First-principles data

Formula & Space group & Theory & E$_{mix}$ (ref. La$_2$O$_3$ and Lu$_2$O$_3$, both Pnma) [meV atom⁻¹] \\
\hline
LaLu$_3$O$_6$ & Pmn2$_1$, orthorhombic & MACE-MPA-0+D3(BJ) (machine-learned potential) & 22.46 \\